Task: estimate the r2SCAN+rVV10 result for NaInGa2Cl8 (P-3, No. 147).
Answer: mean atoms-in-molecules (AIM) charge on Na 0.88 e, mean atoms-in-molecules (AIM) charge on In 0.85 e, mean atoms-in-molecules (AIM) charge on Ga 1.65 e and mean atoms-in-molecules (AIM) charge on Cl -0.63 e